Q: What does DD-PBE0 on HSE06 geometries give for a native N interstitial complexed with a native N interstitial in aluminum nitride (charge +1, spin 1/2, about C1 symmetry, nucleus: Al with 5 N at 1.78 to 2.28 Å, 2.28 Å from the atom with the most spin)?
A: The ²⁷Al CQ is -18.2 MHz and the atomic spin population (Voronoi partitioning) is 0.008 electrons.

Q: What does HSE give for C substituting for O complexed with C substituting for O in alpha-aluminum oxide (charge -1, spin 1/2, about C1 symmetry, nucleus: Al with 3 O at 1.79 to 1.84 Å and 2 C at 1.93 to 1.95 Å, 1.95 Å from the atom with the most spin)?
A: The ²⁷Al CQ is -12.7 MHz, the asymmetry of the EFG tensor is 0.65, the atomic spin population (Voronoi partitioning) is 0.095 electrons, the s-orbital spin population in the atom's PAW sphere is 0.001 electrons, the spin-up minus spin-down p occupation in the atom's PAW sphere is 0.034 electrons and the d contribution to the site's PAW-sphere spin magnetisation is 0.028 electrons.